{"formula": "O vacancy with added N near the interface of amorphous HfO2 on monolayer WSe2", "case": "2.0 Å into the amorphous HfO2 from interface 1", "xc": "HISS", "remark": "one site in one model; one charge is only metastable; the same calculation in HSE06 missed its lab check", "0/-1 transition energy above the valence-band top of single-layer WSe₂ [eV]": -0.03}